First-principles data

Q: What does PBEsol give for Pt substituting for In in rock-salt InN (Fm-3m) (1 in 16)?
A: The N(E) within ~0.4 eV of EF is 0.120 states/eV per atom.

Q: What does HSE03 give for Au₄PdY (#160)?
A: The N(E) within ~0.4 eV of EF is 0.393 states/eV per atom.

Q: What does r2SCAN give for a neutral missing Ti atom (VTi) (site 2 of 2) in AlIr₂Mn₂Ti₂Ge (#115) (32 atoms/cell)?
A: The N(E) within ~0.4 eV of EF is 0.300 states/eV per atom, the spin polarization near EF is 64.68 %, the net spin magnetic moment per cell is 16 Bohr magnetons and the max. atomic spin moment ms is 3.857 Bohr magnetons.

Q: What does HSE06 give for Pd₈Te₇Cl (#8) (dopants on nearby sites)?
A: The N(E) within ~0.4 eV of EF is 0.412 states/eV per atom.

Q: What does PBEsol give for Hf3Ru2Ga (P4/mmm)?
A: The N(E) within ~0.4 eV of EF is 0.605 states/eV per atom, the shear modulus (VRH average) is 55.04 GPa, the VRH Young's modulus is 149.1 GPa, the elastic constant C11 is 259.4 GPa, the elastic constant C12 is 126.1 GPa and the elastic constant C13 is 150.2 GPa.

Q: What does r2SCAN give for a Pb atom occupying a Si lattice site (PbSi) (9-fold site) in Rh₆BaSi₄ (#187) (1 of 12 replaced)?
A: The N(E) within ~0.4 eV of EF is 0.365 states/eV per atom.

Task: estimate the MGGAC result for a Ti atom occupying a Sn lattice site (TiSn) in L12 SnNi₃ (#221) (12.5% Ti doping).
Answer: N(E) within ~0.4 eV of EF 0.726 states/eV per atom

Task: estimate the r2SCAN result for Ti6ZnSn (P4/mmm).
Answer: N(E) within ~0.4 eV of EF 1.163 states/eV per atom and Ti₃Sn–Ti₃Zn mixing energy (Pm3̄m endmembers as reference) 0.637 meV per atom